First-principles data

| crystal | symmetry | system | theory | remark | result | measured |
|---|---|---|---|---|---|---|
| TiNbSi2As2 | P4mm | Nb_Ti^{0} defect, 24-atom cell, μi = μi(pure element) | r2SCAN meta-GGA | - | formation energy 0.04 eV | - |
| TaMn5Al4 | P4/mmm | (101) surface, 11.7 Å film | MACE-MPA-0 (machine-learned potential) | - | E_surf 2.26 J/m2 | - |
| Ga4TeS3 | Cm | - | PET-OMAD-S+D3(BJ) (machine-learned potential) | - | bulk modulus 36 GPa | - |
| SnGe3 | C2/m | neutral Ge vacancy (site 3 of 6), 32-atom cell, Sn-rich | HSE06 hybrid DFT | doubtful: it includes the strain energy of another functional's geometry | formation energy 2.80 eV | - |
| Zr2InGa2 | P4/mbm | Si_Ga defect, Si doping level: 12.5% | DFT (PBEsol) | - | mean density of states in a window of roughly ±0.4 eV centred on EF 0.550 states/eV per atom | - |
| cubic HgTe | F-43m | Bi_Hg defect, 1 out of 16 | DFT (PBEsol) | - | computed E_LUMO − E_HOMO 0.000 eV | - |
| KCdFCl2 | P2_1/m | - | r2SCAN meta-GGA | - | volume 25.4 Å^3/atom | - |
| Co5Pd2 | C2/m | - | HSE06 hybrid DFT | - | mean density of states in a window of roughly ±0.2 eV centred on EF 0.321 states/eV per atom; spin polarization near the Fermi level -32.37 %; largest on-site spin moment 2.239 μB | - |
| Cs3SO4F | P-43m | Se_F defect, 1 out of 4 | mBEEF | doubtful: differences from other cells or methods may come from unequal k-meshes, smearings or other settings | largest on-site spin moment 0.524 μB | - |
| SbSI | C2/m | - | optB86b-vdW | - | computed maximum gap around the Fermi energy 1.327 eV; computed E_LUMO − E_HOMO 1.327 eV | SbSI (phase not stated): band gap = 1.8 eV (indirect, microrods) |
| MgCu2Se2 (11-20) | R-3m | t_film = 7.8 Å | optB86b-vdW | doubtful: it includes the strain energy of another functional's geometry | E_surf 0.63 J/m2 | - |
| Hf6NbC7 | R-3m | - | HSE06 hybrid DFT | - | mean density of states in a window of roughly ±0.4 eV centred on EF 0.144 states/eV per atom | - |
| NaBi2TaO6 | R3 | Mo substituting for Ta, 1 in 4 | r2SCAN+D3(BJ) | doubtful: differences from other cells or methods may come from unequal k-meshes, smearings or other settings | largest on-site spin moment 0.505 μB | - |
| Ir4Zn5 | I4/mmm | (110) surface, 5.6 Å film | PET-OMat-S (machine-learned potential) | - | E_surf 2.05 J/m2 | - |
| awaruite (Ni3Fe) | - | Ta_Ni defect, 1 out of 24 | HSE06 hybrid DFT | doubtful | net magnetic moment of the simulation cell (spin only) 42.27 μB | - |
| InAuCuBi (11-20) | P3m1 | t_film = 4.3 Å | r2SCAN+SOC | - | WF 4.46 eV | - |
| Y2RhAl4Ge2 (100) | I4/mmm | t_film = 8.3 Å | DFT (PBEsol) | - | E_surf 1.45 J/m2 | - |
| YScCTe | P6_3mc | - | r2SCAN meta-GGA | - | formation energy from the elements -1.08 eV/atom | - |
| CrZn4 | I4/m | (110) surface, 12.6 Å film | HSE12s | - | computed band gap 0.00 eV | - |
| KInP | C2/m | - | DSH | - | computed maximum gap around the Fermi energy 1.437 eV; computed E_LUMO − E_HOMO 1.437 eV | - |
| Zr2Mo3Si4 | P21/c | (010) surface, 13.4 Å film | AM05 | - | mean density of states in a window of roughly ±0.2 eV centred on EF 0.609 states/eV per atom | - |
| NbMnPt14 | P4/mmm | neutral Pt vacancy (site 5 of 5), 32-atom cell | r2SCAN meta-GGA | doubtful | net magnetic moment of the simulation cell (spin only) 8.761 μB | - |
| Heusler YAu2In | - | - | r2SCAN meta-GGA | - | mean density of states in a window of roughly ±0.2 eV centred on EF 0.400 states/eV per atom; Fermi-surface average of vF 8.982 10⁵ m/s | - |
| Ag2InGaO4 | P-3m1 | - | r2SCAN meta-GGA | - | computed maximum gap around the Fermi energy 0.821 eV; computed E_LUMO − E_HOMO 0.821 eV | - |